Relaxed structures from a DFT study of a free-standing (-111) film of 6 cation layers cut from monoclinic (P21/c) ZrO2; bare, doped with 2 Lu for Zr and 1 O vacancy per 44 Å² cell

They can include metastable forms, forms that only their symmetry keeps from distorting, and reference structures, such as a clean host or a free molecule. Many lattices were held, and may come from another functional. Learned potentials proposed many of the starting structures, and made any amorphous part.

A film (2 Lu, 47 O and 22 Zr atoms), relaxed in r2SCAN+rVV10:
71
Lattice="6.7597 0 0 3.2553 6.5656 0 0 0 31.9" pbc="T T F"
O 8.523 4.47 7
O 5.538 3.601 7.436
O 0.265 0.243 7.533
O 3.367 2.426 7.889
Zr 3.533 4.556 7.882
O 4.004 0.049 8.169
Zr 5.381 1.644 8.15
Zr 2.05 0.935 8.431
Zr 7.151 4.548 8.428
O 7.345 2.384 8.945
O 5.146 5.509 9.144
O 2.348 4.649 9.496
O 5.125 1.95 10.121
O 2.337 1.214 10.51
O 6.897 4.34 10.731
Zr 7.107 2.146 11.057
O 0.148 0.09 11.187
Zr 5.374 5.716 11.292
Zr 8.852 5.092 11.486
O 4.062 4.174 11.631
Zr 3.839 2.143 11.756
O 7.341 6.508 12.066
O 1.868 3.05 12.266
O 5.791 2.265 12.631
O 5.154 6.174 13.321
O 9.094 5.354 13.698
O 3.613 1.922 13.9
Zr 7.103 6.273 14.224
O 6.9 4.233 14.342
Zr 2.104 3.34 14.485
Zr 5.595 2.666 14.643
O 7.555 1.775 14.772
Zr 3.85 6.301 14.901
O 4.094 4.086 15.228
O 5.365 0.654 15.431
O 5.807 6.407 15.821
O 1.895 3.761 16.477
O 5.845 2.947 16.862
O 3.615 6.08 17.064
Zr 3.87 3.872 17.373
O 3.657 1.829 17.53
Zr 5.615 0.926 17.655
Zr 2.342 0.264 17.83
O 7.561 5.93 17.955
Zr 7.343 3.89 18.07
O 0.835 1.678 18.408
O 5.365 4.814 18.607
O 2.554 4.002 18.942
O 5.419 1.308 19.673
O 2.584 0.544 20.068
O 7.122 3.669 20.227
Zr 7.343 1.46 20.586
O 3.673 5.983 20.752
Zr 2.355 4.402 20.921
Zr 5.615 5.093 20.865
O 4.3 3.512 21.061
Zr 4.122 1.488 21.27
O 7.619 5.832 21.514
O 2.099 2.402 21.804
O 6.088 1.658 22.198
O 5.5 5.359 22.934
O 2.537 4.645 23.061
O 3.82 1.179 23.354
Zr 7.509 5.58 23.618
Zr 2.337 2.586 23.942
Lu 5.784 1.997 24.275
O 7.259 3.68 24.382
Lu 3.933 5.52 24.369
O 1.171 1.093 24.595
O 4.003 3.372 24.899
O 8.787 6.47 24.9

A film (2 Lu, 47 O and 22 Zr atoms), relaxed in r2SCAN+rVV10:
71
Lattice="6.7597 0 0 3.2553 6.5656 0 0 0 31.9" pbc="T T F"
O 8.552 4.412 6.995
O 5.566 3.544 7.431
O 0.293 0.187 7.529
O 3.396 2.371 7.891
Zr 3.562 4.498 7.877
Zr 5.409 1.587 8.147
O 7.286 6.558 8.162
Zr 2.078 0.879 8.428
Zr 7.18 4.49 8.423
O 7.373 2.328 8.941
O 5.174 5.453 9.139
O 2.376 4.594 9.491
O 5.152 1.894 10.118
O 2.364 1.157 10.506
O 6.925 4.284 10.727
Zr 7.133 2.089 11.054
O 0.175 0.034 11.181
Zr 5.401 5.659 11.287
Zr 8.879 5.036 11.481
O 4.088 4.118 11.626
Zr 3.866 2.087 11.752
O 7.369 6.453 12.06
O 1.894 2.994 12.262
O 5.818 2.208 12.628
O 5.179 6.12 13.314
O 9.12 5.299 13.692
O 3.639 1.868 13.896
Zr 7.131 6.218 14.215
O 6.927 4.177 14.338
Zr 2.13 3.285 14.481
Zr 5.621 2.61 14.64
O 7.581 1.719 14.769
Zr 3.874 6.246 14.894
O 4.119 4.031 15.224
O 5.389 0.598 15.426
O 5.833 6.351 15.809
O 1.921 3.702 16.474
O 5.872 2.888 16.859
O 3.64 6.027 17.057
Zr 3.893 3.815 17.37
O 3.682 1.773 17.526
Zr 5.638 0.871 17.655
Zr 2.368 0.204 17.813
O 7.586 5.874 17.94
Zr 7.37 3.836 18.067
O 0.864 1.621 18.404
O 5.389 4.757 18.596
O 2.58 3.95 18.94
O 5.448 1.255 19.676
O 2.613 0.475 20.036
O 7.143 3.607 20.218
Zr 7.392 1.4 20.558
O 3.691 5.932 20.746
Zr 5.637 5.035 20.849
Zr 2.38 4.333 20.93
O 4.335 3.454 21.066
Zr 4.122 1.425 21.255
O 7.644 5.765 21.497
O 2.139 2.327 21.743
O 6.126 1.643 22.218
O 5.506 5.394 22.898
O 2.551 4.591 23.078
O 3.905 1.1 23.33
Zr 7.512 5.502 23.603
Lu 2.372 2.51 23.943
Zr 5.828 1.907 24.214
O 7.155 3.607 24.318
Lu 3.972 5.442 24.355
O 1.012 1.025 24.589
O 4.28 3.282 24.833
O 8.761 6.436 24.905

A film (2 Lu, 47 O and 22 Zr atoms), relaxed in r2SCAN+rVV10:
71
Lattice="6.7597 0 0 3.2553 6.5656 0 0 0 31.9" pbc="T T F"
O 8.554 4.398 6.992
O 5.569 3.528 7.428
O 0.296 0.169 7.526
O 3.399 2.351 7.877
Zr 3.564 4.481 7.874
Zr 5.413 1.571 8.141
O 7.291 6.541 8.163
Zr 2.082 0.862 8.422
Zr 7.182 4.474 8.42
O 7.377 2.311 8.936
O 5.177 5.435 9.136
O 2.38 4.573 9.488
O 5.156 1.879 10.112
O 2.369 1.14 10.501
O 6.928 4.267 10.723
Zr 7.138 2.073 11.048
O 0.179 0.017 11.176
Zr 5.406 5.643 11.285
Zr 8.883 5.02 11.477
O 4.093 4.101 11.625
Zr 3.871 2.07 11.745
O 7.372 6.435 12.056
O 1.899 2.977 12.256
O 5.823 2.188 12.622
O 5.183 6.105 13.311
O 9.124 5.282 13.687
O 3.643 1.848 13.89
Zr 7.133 6.199 14.215
O 6.93 4.158 14.328
Zr 2.135 3.266 14.47
Zr 5.626 2.591 14.633
O 7.586 1.702 14.766
Zr 3.878 6.228 14.892
O 4.123 4.013 15.214
O 5.394 0.58 15.421
O 5.836 6.326 15.811
O 1.924 3.692 16.461
O 5.871 2.874 16.85
O 3.641 6.006 17.054
Zr 3.898 3.798 17.357
O 3.682 1.754 17.504
Zr 5.638 0.851 17.655
Zr 2.368 0.197 17.816
Zr 7.371 3.812 18.048
O 7.588 5.854 17.951
O 0.859 1.605 18.391
O 5.39 4.74 18.595
O 2.583 3.912 18.924
O 5.433 1.254 19.668
O 2.616 0.47 20.044
O 7.143 3.596 20.2
Zr 7.377 1.389 20.574
O 3.686 5.905 20.687
Zr 5.631 5.023 20.808
Zr 2.372 4.316 20.896
O 4.335 3.447 21.073
Zr 4.145 1.418 21.283
O 7.607 5.738 21.512
O 2.139 2.333 21.757
O 6.133 1.569 22.191
O 5.448 5.383 22.912
O 2.58 4.637 23.025
O 3.903 1.114 23.387
Zr 7.5 5.51 23.607
Lu 2.361 2.52 23.959
Lu 5.843 1.922 24.268
O 7.217 3.633 24.316
Zr 3.927 5.459 24.299
O 1.13 0.904 24.615
O 4.153 3.521 24.908
O 8.834 6.315 24.907

A film (2 Lu, 47 O and 22 Zr atoms), relaxed in r2SCAN+rVV10:
71
Lattice="6.7597 0 0 3.2553 6.5656 0 0 0 32.1" pbc="T T F"
O 8.606 4.452 6.99
O 5.612 3.605 7.43
O 0.339 0.267 7.529
Zr 3.608 4.578 7.882
O 3.445 2.472 7.997
O 4.05 0.068 8.066
Zr 5.453 1.657 8.156
Zr 2.122 0.947 8.432
Zr 7.226 4.572 8.411
O 7.421 2.402 8.96
O 5.224 5.526 9.138
O 2.393 4.774 9.472
O 5.214 1.871 10.135
O 2.411 1.195 10.52
O 6.973 4.346 10.724
Zr 7.176 2.144 11.068
O 0.238 0.101 11.296
Zr 5.45 5.708 11.297
O 4.11 4.156 11.517
Zr 8.927 5.083 11.484
Zr 3.916 2.142 11.76
O 7.421 6.496 12.098
O 1.942 3.049 12.266
O 5.845 2.375 12.622
O 5.256 5.986 13.348
O 9.166 5.287 13.719
O 3.695 1.887 13.889
Zr 7.184 6.224 14.235
Zr 2.181 3.279 14.507
O 7.596 1.702 14.609
O 7.003 4.208 14.557
Zr 5.671 2.614 14.667
Zr 3.927 6.25 14.906
O 4.166 4.02 15.289
O 5.442 0.61 15.452
O 2.605 0.006 15.788
O 2.027 3.387 16.534
O 5.89 2.784 16.904
O 3.708 5.974 17.038
Zr 3.93 3.743 17.446
Zr 5.723 0.788 17.707
O 7.6 5.798 17.702
Zr 2.416 0.146 17.808
O 3.807 1.734 18.02
Zr 7.45 3.777 18.084
O 0.901 1.559 18.432
O 5.469 4.725 18.59
O 2.582 4.166 18.9
O 5.635 0.655 19.839
O 2.571 0.221 20.037
O 7.202 3.529 20.233
Lu 0.762 1.319 20.645
O 4.446 3.294 20.646
Zr 4.068 1.329 20.913
Zr 5.725 4.8 20.882
Lu 2.412 4.363 20.987
O 3.948 5.856 21.541
O 2.319 2.328 21.663
O 7.468 5.713 21.84
O 4.383 1.638 22.86
O 7.244 1.395 23.062
O 5.575 4.317 23.111
O 2.554 4.393 23.263
Zr 3.926 5.973 23.601
Zr 2.456 2.32 23.79
Zr 7.415 5.343 23.882
Zr 5.668 2.358 24.216
O 2.504 0.136 24.306
O 5.699 0.045 24.631
O 7.446 3.432 24.745
O 3.946 2.745 25.11

A film (2 Lu, 47 O and 22 Zr atoms), relaxed in r2SCAN+rVV10:
71
Lattice="6.7597 0 0 3.2553 6.5656 0 0 0 31.9" pbc="T T F"
O 8.571 4.453 6.991
O 5.579 3.604 7.434
O 0.308 0.265 7.527
Zr 3.573 4.576 7.881
O 3.412 2.466 7.987
O 4.021 0.065 8.079
Zr 5.421 1.654 8.156
Zr 2.091 0.944 8.436
Zr 7.192 4.569 8.415
O 7.389 2.399 8.961
O 5.19 5.523 9.141
O 2.363 4.766 9.474
O 5.183 1.872 10.136
O 2.382 1.195 10.523
O 6.944 4.345 10.726
Zr 7.146 2.142 11.07
O 0.207 0.1 11.295
Zr 5.421 5.708 11.303
O 4.08 4.155 11.523
Zr 8.898 5.082 11.485
Zr 3.891 2.14 11.763
O 7.392 6.494 12.102
O 1.913 3.047 12.27
O 5.818 2.375 12.627
O 5.226 5.986 13.353
O 9.137 5.285 13.719
O 3.67 1.884 13.893
Zr 7.153 6.223 14.244
Zr 2.156 3.277 14.493
O 7.569 1.7 14.605
O 6.978 4.205 14.571
Zr 5.648 2.604 14.68
Zr 3.897 6.252 14.916
O 4.137 4.023 15.285
O 5.415 0.601 15.461
O 2.575 0.006 15.795
O 2.009 3.354 16.532
O 5.876 2.783 16.912
O 3.683 5.985 17.051
Zr 3.9 3.737 17.427
O 7.557 5.785 17.728
Zr 2.391 0.185 17.824
Zr 5.682 0.764 17.756
O 3.8 1.73 17.961
Zr 7.442 3.761 18.067
O 0.837 1.566 18.482
O 5.428 4.728 18.586
O 2.581 4.123 18.915
O 5.685 0.471 19.884
O 2.48 0.325 20.008
O 7.156 3.49 20.175
Zr 0.684 1.33 20.677
Zr 5.641 4.877 20.699
O 4.301 3.464 20.962
Lu 2.317 4.433 21.023
Lu 4.11 1.31 21.249
O 2.138 2.338 21.814
O 7.22 5.562 21.852
O 4.212 6.003 21.898
O 6.079 1.757 22.201
O 2.452 4.577 23.196
O 3.878 1.123 23.426
Zr 2.404 2.597 23.847
Zr 7.44 5.587 23.943
Zr 4.004 5.704 24.043
Zr 5.809 2.014 24.154
O 1.044 1.148 24.313
O 7.232 3.522 24.316
O 4.213 3.382 24.605
O 5.755 5.632 24.891
O 8.98 6.539 24.909

A film (2 Lu, 47 O and 22 Zr atoms), relaxed in r2SCAN+rVV10:
71
Lattice="6.7597 0 0 3.2553 6.5656 0 0 0 31.9" pbc="T T F"
O 8.583 4.451 6.983
O 5.592 3.597 7.425
O 0.32 0.256 7.522
Zr 3.587 4.567 7.873
O 3.424 2.455 7.965
O 4.038 0.057 8.087
Zr 5.434 1.647 8.147
Zr 2.104 0.937 8.429
Zr 7.206 4.56 8.407
O 7.401 2.392 8.951
O 5.202 5.515 9.133
O 2.379 4.74 9.468
O 5.192 1.879 10.126
O 2.392 1.192 10.513
O 6.954 4.338 10.719
Zr 7.156 2.138 11.059
O 0.215 0.093 11.269
Zr 5.432 5.702 11.293
O 4.093 4.152 11.531
Zr 8.908 5.079 11.476
Zr 3.9 2.134 11.754
O 7.402 6.49 12.088
O 1.923 3.041 12.261
O 5.83 2.353 12.62
O 5.232 6.004 13.339
O 9.144 5.289 13.708
O 3.676 1.88 13.885
Zr 7.16 6.223 14.232
Zr 2.163 3.278 14.48
O 6.983 4.202 14.534
O 7.582 1.702 14.617
Zr 5.657 2.604 14.667
Zr 3.903 6.25 14.906
O 4.148 4.02 15.261
O 5.422 0.603 15.452
O 5.836 6.544 15.788
O 2.014 3.395 16.519
O 5.886 2.805 16.907
O 3.682 5.968 17.036
Zr 3.915 3.746 17.402
Zr 5.677 0.768 17.736
O 7.568 5.769 17.718
Zr 2.397 0.181 17.811
O 3.784 1.729 17.861
Zr 7.465 3.751 18.069
O 0.845 1.534 18.44
O 5.428 4.727 18.605
O 2.615 4.126 18.923
O 5.542 0.567 19.867
O 2.61 0.311 20.027
O 7.205 3.513 20.192
Lu 0.691 1.305 20.667
Zr 5.688 4.851 20.681
O 4.368 3.308 20.885
Lu 2.363 4.353 21.027
Zr 4.132 1.281 21.265
O 2.231 2.295 21.828
O 7.283 5.565 21.836
O 4.245 5.827 21.914
O 6.003 1.647 22.249
O 2.434 4.505 23.222
O 3.841 1.045 23.396
Zr 2.38 2.53 23.858
Zr 7.432 5.514 23.934
Zr 3.995 5.636 24.035
Zr 5.783 1.939 24.183
O 1.026 1.074 24.322
O 7.203 3.448 24.29
O 4.183 3.282 24.633
O 5.743 5.549 24.884
O 8.948 6.472 24.917

A film (2 Lu, 47 O and 22 Zr atoms), relaxed in r2SCAN+rVV10:
71
Lattice="6.7597 0 0 3.2553 6.5656 0 0 0 32.3" pbc="T T F"
O 8.589 4.442 6.997
O 5.603 3.573 7.432
O 0.329 0.215 7.536
O 3.433 2.4 7.896
Zr 3.598 4.529 7.881
O 4.069 0.021 8.165
Zr 5.446 1.618 8.151
Zr 2.116 0.909 8.43
Zr 7.216 4.519 8.424
O 7.411 2.358 8.943
O 5.213 5.481 9.143
O 2.413 4.623 9.494
O 5.192 1.923 10.122
O 2.403 1.187 10.509
O 6.964 4.31 10.731
Zr 7.174 2.119 11.057
O 0.215 0.062 11.184
Zr 5.442 5.688 11.289
Zr 8.919 5.065 11.486
O 4.129 4.145 11.631
Zr 3.907 2.114 11.756
O 7.408 6.48 12.061
O 1.935 3.022 12.27
O 5.859 2.23 12.634
O 5.22 6.153 13.315
O 9.158 5.329 13.695
O 3.677 1.892 13.899
Zr 7.169 6.245 14.22
O 6.969 4.2 14.33
Zr 2.17 3.312 14.485
Zr 5.658 2.643 14.645
O 0.868 1.749 14.795
Zr 3.917 6.268 14.896
O 4.152 4.059 15.216
O 5.43 0.625 15.429
O 5.877 6.347 15.816
O 1.963 3.771 16.489
O 5.905 2.927 16.849
O 3.669 6.056 17.054
Zr 3.93 3.843 17.381
O 3.706 1.792 17.456
Zr 5.673 0.904 17.637
Zr 2.385 0.253 17.814
O 7.641 5.909 18.027
Zr 7.413 3.851 18.058
O 0.866 1.661 18.376
O 5.422 4.78 18.552
O 2.714 3.942 19.037
O 5.397 1.391 19.661
O 2.604 0.538 20.007
O 7.211 3.709 20.179
Lu 7.398 1.527 20.592
Lu 5.673 5.108 20.752
O 3.656 5.922 20.836
Zr 8.995 4.57 20.956
Zr 4.118 1.294 21.208
O 7.568 5.887 21.614
O 2.523 2.608 21.657
O 5.806 2.236 22.071
O 5.476 5.127 22.878
O 2.453 4.649 23.151
O 3.837 1.132 23.377
O 0.996 1.091 23.609
Zr 2.406 2.672 23.799
Zr 7.262 5.586 23.981
Zr 5.789 2.019 24.065
Zr 4.134 5.644 24.273
O 7.306 3.48 24.497
O 4.15 3.351 24.71
O 5.723 0.078 24.84
O 5.812 5.898 25.303

A film (2 Lu, 47 O and 22 Zr atoms), relaxed in r2SCAN+rVV10:
71
Lattice="6.7597 0 0 3.2553 6.5656 0 0 0 32" pbc="T T F"
O 8.574 4.461 7.024
O 5.582 3.609 7.465
O 0.31 0.266 7.561
Zr 3.577 4.579 7.914
O 3.414 2.467 8.005
O 4.027 0.068 8.124
Zr 5.423 1.658 8.186
Zr 7.196 4.57 8.446
Zr 2.094 0.949 8.465
O 7.392 2.402 8.989
O 5.192 5.526 9.172
O 2.37 4.752 9.509
O 5.183 1.89 10.164
O 2.384 1.203 10.55
O 6.945 4.349 10.757
Zr 7.149 2.148 11.098
O 0.207 0.104 11.311
Zr 5.424 5.714 11.328
Zr 8.901 5.086 11.518
O 4.087 4.163 11.569
Zr 3.889 2.147 11.793
O 7.394 6.502 12.124
O 1.914 3.052 12.301
O 5.822 2.363 12.658
O 5.226 6.014 13.375
O 9.141 5.299 13.75
O 3.667 1.896 13.924
Zr 7.155 6.236 14.264
Zr 2.157 3.291 14.542
O 6.975 4.216 14.56
O 7.575 1.715 14.668
Zr 5.647 2.63 14.7
Zr 3.907 6.258 14.938
O 4.138 4.031 15.318
O 5.414 0.617 15.479
O 5.837 6.551 15.827
O 1.991 3.436 16.573
O 5.882 2.811 16.931
O 3.684 5.99 17.071
Zr 3.9 3.767 17.482
Zr 5.677 0.806 17.696
O 7.567 5.805 17.757
Zr 2.398 0.146 17.859
O 3.765 1.748 17.937
Zr 7.436 3.791 18.134
O 0.856 1.549 18.479
O 5.439 4.718 18.648
O 2.575 4.184 18.978
O 5.591 0.692 19.811
O 2.516 0.348 20.098
O 7.214 3.422 20.245
Zr 0.67 1.308 20.635
O 4.211 3.276 20.929
Lu 5.669 4.802 20.9
Zr 4.124 1.321 21.144
Lu 2.312 4.274 21.101
O 7.503 5.785 21.747
O 3.899 5.839 21.856
O 2.095 2.14 21.955
O 6.118 1.757 22.14
O 5.853 4.33 23.249
O 4.012 1.237 23.281
O 8.872 4.311 23.389
Zr 7.359 5.784 23.741
Zr 3.963 5.361 23.881
Zr 2.357 2.309 24.014
Zr 5.711 2.311 24.004
O 2.207 0.063 24.494
O 5.911 0.054 24.518
O 4.008 3.344 24.798
O 7.406 2.519 24.976

A film (2 Lu, 47 O and 22 Zr atoms), relaxed in r2SCAN+rVV10:
71
Lattice="6.7597 0 0 3.2553 6.5656 0 0 0 31.9" pbc="T T F"
O 8.579 4.448 7.007
O 0.316 0.261 7.543
O 5.587 3.6 7.45
Zr 3.581 4.573 7.898
O 3.42 2.464 8.007
O 4.027 0.062 8.089
Zr 5.428 1.651 8.172
Zr 2.099 0.94 8.45
Zr 7.201 4.566 8.43
O 7.397 2.395 8.977
O 5.198 5.519 9.156
O 2.369 4.765 9.49
O 5.19 1.863 10.152
O 2.388 1.187 10.537
O 6.95 4.339 10.742
Zr 7.152 2.136 11.085
O 0.213 0.094 11.316
Zr 5.427 5.7 11.315
O 4.085 4.148 11.534
Zr 8.903 5.075 11.504
Zr 3.894 2.133 11.777
O 7.395 6.486 12.119
O 1.918 3.039 12.284
O 5.821 2.37 12.639
O 5.229 5.971 13.369
O 9.141 5.272 13.735
O 3.672 1.875 13.907
Zr 7.155 6.211 14.258
Zr 2.158 3.266 14.519
O 7.57 1.689 14.623
O 6.978 4.196 14.584
Zr 5.647 2.601 14.686
Zr 3.908 6.236 14.929
O 4.138 4.008 15.308
O 5.42 0.589 15.462
O 2.575 0.003 15.813
O 2.005 3.36 16.551
O 5.858 2.765 16.917
O 3.693 5.955 17.071
Zr 3.889 3.716 17.467
Zr 5.69 0.761 17.71
O 7.553 5.769 17.7
Zr 2.395 0.121 17.853
O 3.789 1.709 18.06
Zr 7.424 3.758 18.092
O 0.882 1.571 18.456
O 5.433 4.674 18.638
O 2.546 4.121 18.939
O 5.7 0.52 19.77
O 2.424 0.209 20.062
O 7.155 3.472 20.223
Zr 0.674 1.293 20.617
O 4.259 3.418 20.899
Zr 5.656 4.799 20.877
Lu 4.13 1.315 21.034
Lu 2.311 4.332 21.051
O 7.442 5.761 21.694
O 3.945 5.872 21.839
O 2.115 2.199 21.854
O 6.143 1.77 22.098
O 5.836 4.343 23.144
O 4.003 1.239 23.25
O 8.874 4.343 23.327
Zr 7.344 5.812 23.699
Zr 2.362 2.338 23.918
Zr 5.704 2.302 23.942
Zr 3.96 5.371 23.872
O 2.211 0.048 24.476
O 5.906 0.065 24.484
O 4.009 3.372 24.739
O 7.412 2.533 24.893

A film (2 Lu, 47 O and 22 Zr atoms), relaxed in r2SCAN+rVV10:
71
Lattice="6.7597 0 0 3.2553 6.5656 0 0 0 32.4" pbc="T T F"
O 8.571 4.419 6.995
O 5.56 3.602 7.432
O 0.304 0.267 7.537
Zr 3.562 4.589 7.896
O 3.981 0.076 7.982
O 3.412 2.497 8.121
Zr 5.41 1.653 8.154
Zr 7.176 4.582 8.405
Zr 2.084 0.944 8.462
O 7.37 2.406 8.962
O 5.19 5.528 9.162
O 9.08 4.884 9.455
O 5.195 1.75 10.15
O 2.36 1.176 10.555
O 6.932 4.328 10.718
Zr 7.113 2.126 11.071
Zr 5.398 5.672 11.341
O 0.222 0.085 11.385
O 4.035 4.114 11.447
Zr 8.876 5.099 11.476
Zr 3.925 2.099 11.778
O 7.327 6.449 12.135
O 1.894 3.049 12.279
O 5.824 2.407 12.62
O 5.207 5.735 13.449
O 9.107 5.285 13.666
O 3.62 1.818 13.875
Zr 2.097 3.215 14.331
Zr 7.131 6.175 14.31
O 0.84 1.662 14.753
Lu 5.586 2.639 14.778
O 7.145 4.199 14.938
Zr 3.829 6.206 14.974
O 5.372 0.548 15.499
O 3.686 3.945 15.512
O 5.752 6.366 15.865
O 5.77 2.86 17
O 3.601 5.999 17.141
O 3.543 1.822 17.568
Zr 3.953 3.844 17.599
Zr 5.575 0.846 17.708
Zr 2.335 0.223 17.878
O 7.525 5.895 17.937
Lu 7.246 3.81 18.258
O 0.807 1.583 18.487
O 5.342 4.794 18.758
O 2.52 3.965 18.984
O 5.377 1.277 19.734
O 2.56 0.485 20.127
O 7.095 3.593 20.387
Zr 7.34 1.386 20.619
O 3.609 5.931 20.787
Zr 5.589 5.026 20.939
Zr 2.302 4.378 21.09
O 4.26 3.448 21.165
Zr 4.079 1.388 21.327
O 7.546 5.772 21.667
O 2.092 2.314 21.876
O 6.051 1.597 22.262
O 5.333 5.427 22.918
O 2.527 4.585 23.233
O 3.839 1.146 23.452
Zr 2.371 2.594 23.953
Zr 7.286 5.551 23.978
Zr 5.807 1.882 24.233
O 7.182 3.483 24.247
O 1.052 1.096 24.475
Zr 4.139 5.53 24.525
O 4.153 3.293 24.854
O 8.903 6.49 24.964
O 5.909 5.635 25.405

A film (2 Lu, 47 O and 22 Zr atoms), relaxed in r2SCAN+rVV10:
71
Lattice="6.7597 0 0 3.2553 6.5656 0 0 0 32.3" pbc="T T F"
O 8.636 4.373 7.013
O 5.611 3.579 7.421
O 0.359 0.261 7.518
O 4.014 0.077 7.902
Zr 3.618 4.573 7.923
Zr 5.474 1.634 8.14
O 3.477 2.511 8.234
Zr 2.136 0.93 8.435
Zr 7.228 4.576 8.402
O 7.429 2.397 8.967
O 5.253 5.515 9.138
O 9.102 4.988 9.457
O 5.284 1.673 10.132
O 2.372 1.113 10.525
O 6.989 4.294 10.721
Zr 7.182 2.087 11.097
O 4.067 4.107 11.323
Zr 5.466 5.646 11.337
Zr 8.906 5.04 11.488
O 0.291 0.052 11.645
Zr 3.959 2.108 11.68
O 7.413 6.503 12.049
O 1.987 3 12.248
O 5.828 2.446 12.566
O 5.449 5.479 13.406
O 3.687 1.782 13.829
O 8.781 5.075 13.788
Zr 7.161 6.334 14.229
Zr 2.271 3.145 14.511
O 0.879 1.758 14.644
Lu 5.617 2.55 14.705
Lu 3.894 6.137 14.88
O 4.07 3.943 15.282
O 5.411 0.575 15.448
O 5.908 6.257 15.809
O 8.564 3.748 16.417
O 5.863 2.893 16.906
O 3.657 6.008 17.082
O 3.644 1.764 17.436
Zr 3.868 3.82 17.413
Zr 5.643 0.854 17.633
Zr 2.361 0.201 17.812
O 7.581 5.886 18.017
Zr 7.356 3.835 18.083
O 0.854 1.619 18.391
O 5.381 4.748 18.61
O 2.555 3.895 18.969
O 5.42 1.319 19.647
O 2.588 0.5 20.018
O 7.13 3.607 20.244
Zr 7.373 1.406 20.531
O 3.64 5.938 20.634
Zr 5.618 5.026 20.809
Zr 2.333 4.401 21.002
O 4.307 3.468 21.123
Zr 4.112 1.408 21.225
O 7.572 5.782 21.559
O 2.12 2.333 21.777
O 6.09 1.586 22.167
O 5.352 5.498 22.79
O 2.562 4.614 23.141
O 3.87 1.173 23.346
Zr 2.403 2.618 23.853
Zr 7.316 5.579 23.86
Zr 5.831 1.913 24.135
O 7.202 3.509 24.091
O 1.085 1.137 24.413
Zr 4.174 5.569 24.407
O 4.188 3.318 24.748
O 8.931 6.519 24.853
O 5.945 5.647 25.287

A film (2 Lu, 47 O and 22 Zr atoms), relaxed in r2SCAN+rVV10:
71
Lattice="6.7597 0 0 3.2553 6.5656 0 0 0 32.4" pbc="T T F"
O 8.546 4.437 6.998
O 5.554 3.586 7.439
O 0.28 0.244 7.543
Zr 3.546 4.559 7.892
O 3.389 2.447 7.995
O 3.998 0.048 8.09
Zr 5.397 1.638 8.161
Zr 2.068 0.925 8.448
Zr 7.168 4.551 8.421
O 7.362 2.382 8.959
O 5.165 5.501 9.154
O 9.097 4.738 9.483
O 5.162 1.854 10.151
O 2.354 1.176 10.527
O 6.909 4.317 10.732
Zr 7.121 2.124 11.066
O 0.173 0.079 11.274
Zr 5.38 5.684 11.312
Zr 8.861 5.077 11.497
O 4.053 4.131 11.565
Zr 3.89 2.102 11.78
O 7.313 6.454 12.097
O 1.895 3.015 12.239
O 5.841 2.355 12.682
O 5.14 5.968 13.392
O 9.056 5.33 13.694
O 3.68 1.824 13.883
Zr 7.077 6.184 14.271
Lu 2.067 3.206 14.351
O 6.904 4.184 14.725
Zr 5.564 2.586 14.753
O 7.47 1.664 14.879
Zr 3.794 6.202 14.962
O 5.304 0.569 15.515
O 3.829 3.948 15.481
O 5.734 6.386 15.858
O 5.798 2.845 16.956
O 3.574 5.979 17.141
O 3.554 1.82 17.578
Zr 3.97 3.841 17.572
Zr 5.574 0.829 17.71
Zr 2.337 0.212 17.854
O 7.521 5.872 17.909
Lu 7.254 3.787 18.273
O 0.81 1.565 18.488
O 5.349 4.774 18.746
O 2.523 3.967 18.969
O 5.382 1.25 19.733
O 2.565 0.462 20.126
O 7.099 3.571 20.39
Zr 7.347 1.361 20.619
O 3.617 5.911 20.797
Zr 5.593 5.008 20.937
Zr 2.31 4.354 21.082
O 4.264 3.426 21.153
Zr 4.083 1.366 21.326
O 7.553 5.75 21.664
O 2.099 2.293 21.873
O 6.055 1.581 22.261
O 5.343 5.393 22.918
O 2.533 4.56 23.23
O 3.844 1.121 23.45
Zr 2.378 2.572 23.952
Zr 7.294 5.524 23.975
Zr 5.812 1.859 24.232
O 7.191 3.458 24.256
O 1.057 1.07 24.464
Zr 4.147 5.508 24.523
O 4.159 3.269 24.854
O 8.909 6.466 24.962
O 5.916 5.615 25.402
